Compound & Space group & Case & Theory & Remark & Result \\
\hline
In-Ga-Zn oxide (amorphous, 3:2:1 metal atomic ratio) & - & O atom (bonded to 1 In and 2 Ga; 3.98 Å from the defect) at an O vacancy holding one H (charge -1; as H on metal; the missing O was bonded to 1 In, 1 Ga and 1 Zn; nearest metals Zn at 1.9 Å, Ga at 1.9 Å, In at 2.2 Å, Ga at 3.2 Å and In at 3.7 Å) & DFT-r2SCAN & such values missed their lab check; a learned potential made the glass; metals trap two of the electrons, and in HSE06 such forms are almost never as stable as charge +1 & ¹⁷O quadrupolar coupling constant C_Q 4.68 MHz; electric-field-gradient (EFG) asymmetry η 0.14 \\
rutile-type TiO2 with 1 Lu on the Ti sublattice and 1 F on the O sublattice per 16-formula-unit cell & - & lowest-energy arrangement identified, zero stress, space group Cm (No. 8), axes of the ideal rutile cell with a ≤ b & DFT (LDA) & the same calculation in r2SCAN+rVV10 missed its lab check; the rutile cell can't hold a distortion that may lower it; the cell is polar, so this may be a frozen ferroelectric's response; undoped rutile TiO2 comes out much too soft & soft-mode wavenumber along a 37 1/cm; soft TO mode frequency for E ∥ b 37 1/cm; c-axis soft-mode frequency 54 1/cm; Δε_soft/ε_ion along a 0.21; ratio of the soft-mode dielectric strength to the ionic permittivity along b 0.21; soft-mode fraction of the ionic dielectric tensor component ε_ion,cc 0.62 \\
a-InGaZnO4 model prepared by cooling at 3 K/ps & - & Ga atom (bonded to 4 O; 3.89 Å from the defect) at an O vacancy holding one H (charge -1; as H on metal; the missing O was bonded to 2 In and 1 Zn; nearest metals In at 1.8 Å, In at 1.9 Å, Zn at 2.2 Å, Ga at 3.3 Å and Zn at 3.5 Å) & DFT-r2SCAN & not checked against measurements; a learned potential made the glass; it may ionize in a larger cell; metals trap two of the electrons, and in HSE06 such forms are almost never as stable as charge +1; without the cell's charged background, about 0.2 eV higher per unit of positive charge; with the core hole its sign may differ & Ga 1s binding energy shift without final-state effects, relative to the Ga average in the defect-free film -0.52 eV; initial-state Ga 1s core-level binding energy shift relative to the same atom in the defect-free structure 0.04 eV \\
reaction AlH(dmap)* → Al(dmap)* + H* on Al-terminated Ni2Al3(10-11) & - & dmap: 1-dimethylamino-2-propoxide & rev-vdW-DF2 & - & stretched Al-H bond length in the TS geometry (bond breaking) 2.91 Å; magnitude of the TS imaginary frequency with the slab atoms held fixed 449 1/cm; net charge on the adsorbate at the saddle point (Bader partitioning) -1.34 e; zero-point energy correction to the forward activation energy -0.07 eV \\
post-reaction complex for the gas-phase ligand metathesis MoOCl4 + In(CH3)3 → MoO(CH3)Cl3 + In(CH3)2Cl & - & in the singlet electronic state & r2SCAN-D4//ωB97X-D3(BJ) & not checked against measurements & enthalpy minus the summed enthalpies of the isolated reactants, all at 298 K -134.7 kJ mol⁻¹ \\
*CoI2 → *CoI + *I on the Co/Si-terminated CoSi2(110) facet & - & - & optB88-vdW//rev-vdW-DF2 & the same calculation in rev-vdW-DF2 missed its lab check; DFT didn't follow the whole path & energy barrier for the surface reaction from the adsorbed initial state 0.13 eV \\
MFM capacitor at 0 V (ferroelectric: tetragonal P4mm BaTiO3 (001), both electrodes: Cr (001)) & - & 16 cation planes thick, ending in TiO2 below and BaO above, bcc Cr strained to fit the film, abrupt single-domain model, polarized away from the top interface, at the interface that the polarization points toward & r2SCAN+rVV10 & not checked against measurements & d(outermost film cations–first electrode plane) 1.80 Å; buckling of the first electrode layer 0.00 Å; areal charge density σ of the nearer electrode half from Bader analysis 2.90 e/nm²; mean Bader charge on the outermost oxygen atoms of the film -1.27 e; z(outermost O) − z(outermost cations) in the film (z pointing outward) -0.08 Å \\
wet chemical oxidation of the In-Sb bond in InSb (cluster model InCl2(H2O)-SbH2) by aqueous H2O2 & - & microsolvated by 3 additional H2O, c(etchant) = 1 mol/L, oxidation in multiple steps & B3LYP-D4/C-PCM & this method missed its lab check; the metal has fewer neighbors than in many solids, so may react far more easily than its film; the metal may hold too few waters; ωB97M-V's barriers on metals are below measured ones & Gibbs free energy rise ΔG (25 °C, between the two barrier-defining points of ωB97M-V) 102.2 kJ mol⁻¹ \\
a Si dangling bond (backed by two Si and one O) near the interface of HfO2/SiO2 on Si(001) (model 2) & - & 0.5 Å into the Si from interface 1, the upper (001) face of Si against SiO2, total charge 0, reaction: Si• + HF → Si-F + H & HISS + transition-state theory with a kT/h prefactor & one path at one site in one model; the released atom ends up bonded, not free; an end point may not be fully relaxed; the reactants have a lower arrangement; not checked against measurements & common logarithm of the forward rate coefficient in s⁻¹, with zero-point correction, at 125 °C 0.1; common logarithm of the forward rate coefficient in s⁻¹, with zero-point correction, at 400 °C 5.6 \\
gaseous SnMe3(OH) & - & name: hydroxotrimethyltin & binary-encounter-Bethe (BEB) theory on Hartree-Fock orbitals with an ωB97M-V threshold & this method missed its lab check & peak value of the total electron ionisation cross-section Q_ion 14.2 Å² \\
Si dangling bond with three Si back-bonds in the near-interface region of Si(001) covered by Al2O3 & - & 0.5 Å into the Si from interface 2, the lower (001) face of Si against Al2O3, total charge 0, reaction: Si• + NH3 → Si-NH2 + H & DFT-HSE06 & one path at one site in one model; the bonds that change differ from those named; not checked against measurements & energy at the top of the minimum-energy path relative to the unreacted neutral dangling bond and isolated NH3 0.81 eV \\
Si2N2O-covered Si(001) & - & O atom (bonded to 2 Si at 1.59 to 1.60 Å with an angle of 120°; 3.8 Å from the defect's centre; 4.0 Å into the amorphous Si2N2O from the interface) at an N vacancy (charge +1; 0.7 Å into the amorphous Si2N2O from the interface) in a stack & r2SCAN ΔSCF on HSE06 geometries & atoms' shifts narrowly missed their lab check; one small model of the interface; atoms move off their sites & O 1s chemical shift from the average binding energy in the bulk-like region of the amorphous Si2N2O in the absence of the defect 0.74 eV \\
Al,Mo-codoped polar orthorhombic HfO2 (Pca2₁) with 12.5% Al and 6.25% Mo on the cation sites & - & fully relaxed, single Hf26Al4Mo2O64 SQS & DFT (LDA) & not checked against measurements & cell length a 5.171 Å; cell parameter b 4.922 Å; c-axis length 4.960 Å \\
In-Ga-Zn oxide (amorphous, 5:1:6 metal atomic ratio) & - & Zn atom (bonded to 4 O; 3.32 Å from the defect) at an O vacancy (charge 0; the missing O was bonded to 1 In, 1 Ga and 2 Zn; nearest metals Ga at 1.4 Å, Zn at 1.6 Å, Zn at 1.7 Å, In at 2.7 Å and Zn at 3.3 Å) & LAK on r2SCAN geometries & such values missed their lab check; a learned potential made the glass; the sign means little, as η is near 1 & zinc-67 quadrupolar coupling C_Q 17.6 MHz \\
α-GaN & - & pair made of a missing N atom and an As-on-N substitution (VN–AsN), μ_tot(q = +3) = 0 μB, μ_tot(q = +2) = 1 μB, q = +2 in a metastable atomic configuration & DD-r2SCAN & one charge is never the lowest (negative U) & (3+/2+) charge transition level above the VBM 0.76 eV; (3+/2+) charge transition level below the CBM 2.93 eV \\
bare Mo(110) surface & - & surface Mo atom (bonded to 10 Mo, and to Si of the adsorbate; level with the adsorbate-free surface's top heavy atom; one of 4 alike) beside reacted SiBr4 (split into BrSi (on Mo) and 3 × Br (on Mo)), adsorbed at a surface density of 0.89 × 10¹⁴ per cm² & r2SCAN+rVV10 & other products may be lower & shortest Mo–Mo bond length 2.64 Å; longest Mo-Mo bond distance 3.29 Å; surface–adsorbate Mo–Si bond length 2.44 Å \\
gaseous IBr & - & name: iodine monobromide & binary-encounter-Bethe (BEB) theory on G0W0 levels//ωB97X-D3(BJ) & this method missed its lab check & peak value of the total electron ionisation cross-section Q_ion 9.73 Å² \\
monoclinic HfO2 & P21/c & pair made of an Y-on-Hf substitution and a S-on-O substitution (YHf–SO), charge -1, on the O site with 3 Hf at 2.04 to 2.14 Å, atom: Hf with 6 O at 2.05 to 2.28 Å and 1 S at 2.38 Å, 2.4 Å from the defect & PBEsol ΔSCF on r2SCAN geometries & such values missed their lab check, which had only other elements; the frozen core may make Hf's shifts 10 to 20% too large & Hf 4f core-level shift (CLS) referenced to the ideal bulk crystal -0.46 eV \\
TaB2 & P6/mmm & K migration by the vacancy mechanism, on Ta's site, paired with a vacancy of Ta & DFT-r2SCAN & - & Bader charge on K at the saddle point 0.49 e; magnetic moment of K at the transition state 0 Bohr magnetons; relaxation volume ΔV_rel at the transition state 11.2 Å³; minimum K-B distance at the transition state 2.47 Å; minimum K-Ta distance at the transition state 3.06 Å \\
rutile GeO2 & P42/mnm & W on Ge's site, charge +1, spin 1/2, about D2h symmetry, nucleus: Ge with 6 O at 1.85 to 1.92 Å, 2.95 Å from the atom with the most spin, mean of 2 alike & PBEsol on HSE06 geometries & the sign means little, as η is near 1 & ⁷³Ge quadrupolar coupling constant -17.3 MHz \\
bare Si(100), with buckled dimers (p(2×2)) & - & C atom (in C4H13N2Si; bonded to 3 H and N; C-N 1.45 Å) of reacted SiH(NMe2)3 (split into C4H13N2Si (on Si) and C2H6N (on Si)), coverage 0.85 per nm² & PBEsol ΔSCF on r2SCAN+rVV10 geometries & not checked against measurements; other products may be lower & C 1s XPS chemical shift vs. gas-phase SiH[N(CH3)2]3 (C bonded to 3 H and N) -0.22 eV \\
α-quartz SiO2 & P3221 & pair made of F at an interstitial site and a Hf-on-Si substitution (F_i–Hf_Si), μ_tot(q = 0) = 1 μB, μ_tot(q = -1) = 0 μB, q = 0 in a metastable atomic configuration & DFT-HSE06 & - & mass-weighted displacement ΔQ between charge states 0 and -1 3.72 amu^½ Å; maximum displacement of any atom between the q = 0 and q = -1 geometries 0.38 Å \\
pristine GaAs(110) & - & Cl atom (bonded to As of the surface) of reacted Cl2 (split into Cl (on As) and Cl (on Ga)), adsorbed at a surface density of 0.74 × 10¹⁴ per cm² & PBEsol ΔSCF on r2SCAN+rVV10 geometries & its lab check passed, but had no case like this; other products may be lower & Cl 2p3/2 binding energy (referenced to the vacuum level of the adsorbate-free surface, calibrated to one measured line) 203.61 eV \\
cubic Al8SbAs7 & F-43m & Cd-on-Al substitution (CdAl), site 16e of an ordered alloy, neighbours 3×As and 1×Sb, ⟨d⟩ = 2.49 Å & DD-RSH-CAM & a further charge may be stable; this method missed its lab check & maximum stable charge state 0.00 e; minimum stable charge state -1 e \\